First-principles data

When an oxygen adatom on zirconium (0001) is calculated with RPBE (remark: the same calculation in r2SCAN+rVV10 missed its lab check on barriers; the program warned about an electronic state; the slab's magnetism may be an artefact), the ΔE<sub>hop</sub>, easy direction is 0.748 eV. When a sulfur adatom on molybdenum (100) is calculated with r²SCAN+rVV10 (remark: this method missed its lab check on barriers; the slab's magnetism may be an artefact), the ΔE<sub>hop</sub>, easy direction is 1.002 eV. When an individual Co ad-atom on Co(0001) whose topmost layer has one in four atoms replaced by Pt is calculated with RPBE (remark: not checked against measurements; the added element's arrangement is assumed), the ΔE<sub>hop</sub>, easy direction is 0.475 eV. We ran PBEsol on a single Al adatom on Nb(100) (remark: the same calculation in r2SCAN+rVV10 missed its lab check on barriers) and found that its ΔE<sub>hop</sub>, easy direction is 1.149 eV and its E<sub>exch</sub>, barrier for swapping with a top-layer atom is 1.292 eV. We ran r²SCAN+rVV10 on an oxygen adatom on aluminum (100) (remark: this method missed its lab check on barriers; the adatom is metastable, as it's lower once it enters or rearranges the surface; it may sink or react before it hops; the adatom is partly embedded, or the surface buckles under it) and found that its ΔE<sub>hop</sub>, easy direction is 0.357 eV. We ran PBEsol on a Mn adatom on bare MgO(100) (remark: the same calculation in r2SCAN+rVV10 missed its lab check on barriers) and found that its ΔE<sub>hop</sub>, easy direction is 0.519 eV. We ran RPBE on a single Zr adatom on W(110) (remark: the same calculation in r2SCAN+rVV10 missed its lab check on barriers) and found that its ΔE<sub>hop</sub>, easy direction is 0.423 eV. We ran RPBE on the Co adatom on pseudomorphic 2 ML Ru/Cu(111) (remark: not checked against measurements; the adatom is partly embedded, or the surface buckles under it; probably depends on the cell's size; the added element's arrangement is assumed) and found that its ΔE<sub>hop</sub>, easy direction is 0.859 eV and its E<sub>exch</sub>, barrier for swapping with a top-layer atom is 1.396 eV.